Simulation summary

According to LC-ωPBE, Br replacing O (4-fold site) in hexagonal La2O3 (1 in 27) has a calculated widest gap near the Fermi level of 5.589 eV and a largest spin moment on one atom of 0.049 μB. In the lab, undoped La2O3 (P-3m1) shows a band gap of 6.0 eV (approximate).

According to AM05, tetragonal Hf3GeO8 (I-42m, No. 121) has a calculated widest gap near the Fermi level of 4.598 eV and a calculated gap between filled and empty levels of 4.598 eV.

According to DD-r2SCANH, a neutral Sn monovacancy in trigonal Sn2MnBa3O9 (P-3m1, No. 164) (30-atom cell) (remark: doubtful: the run may have ended in a false, metastable or unconverged electronic or spin state) has a calculated widest gap near the Fermi level of 0.594 eV, a calculated gap between filled and empty levels of 0.000 eV, a net spin moment of the cell of 4 μB and a largest spin moment on one atom of 2.915 μB.

At the r2SCAN level, Sr replacing K in tetragonal MnNaK2Cl6 (I4/m, No. 87) (1 in 6) shows a calculated widest gap near the Fermi level of 1.798 eV and a calculated gap between filled and empty levels of 0.051 eV.

At the HSE06 level, Sb replacing Te (next to 5 Ba and 1 Ca) in orthorhombic ordered Ba0.75Ca0.25Te (Cmmm, No. 65) (1 in 16) shows a calculated widest gap near the Fermi level of 0.943 eV, a calculated gap between filled and empty levels of 0.597 eV, a net spin moment of the cell of 1 μB and a largest spin moment on one atom of 0.554 μB.

At the PBEsol level, Cd replacing Mg in monoclinic Mg2C3 (C2/m, No. 12) (1 in 24) shows a calculated widest gap near the Fermi level of 1.610 eV and a calculated gap between filled and empty levels of 1.610 eV.

At the HSE06 level, rhombohedral ordered GaP0.625Sb0.375 (R3, No. 146) shows a calculated widest gap near the Fermi level of 0.244 eV and a calculated gap between filled and empty levels of 0.244 eV.

At the HSE06 level, F replacing O (site 1 of 4) in orthorhombic ZnK2Si2O6 (C2221, No. 20) (1 in 24) shows a calculated widest gap near the Fermi level of 5.331 eV and a calculated gap between filled and empty levels of 0.000 eV.